First-principles data

initially bare TiN(100) surface with N replaced by 3 Cl (2.8 per nm²), recoil ejection of TiCl4 from the surface, kick along the outward normal to the group TiCl4 as a whole with ligands that it shared with its neighbours, which has 1 Ti-N and 4 Cl-Ti bonds to the surface and whose Ti lies 0.48 Å below the highest atom, 0.71 nm² cell at 0 K, one trajectory after a recoil of 8.415 eV by r²SCAN molecular dynamics -> kinetic energy of the TiCl4 along the normal (at 19.22 fs) 6.28 eV, kinetic energy of the TiCl4 along the normal (at 41.68 fs) 4.10 eV, kinetic energy of the TiCl4 along the normal (at 66.94 fs) 2.71 eV, kinetic energy of the TiCl4 along the normal (at 100.62 fs) 1.78 eV, kinetic energy of the TiCl4 along the normal (at 139.92 fs) 1.49 eV